First-principles data

With DFT-PBEsol, we obtain for Ru self-diffusion along the Σ13 (31-40)[0001] symmetric tilt grain boundary in hcp Ru (remark: the same calculation in r2SCAN missed its lab check; may depend on the cell's width) an Em^SIA along [57̄20] for Ru of 0.93 eV.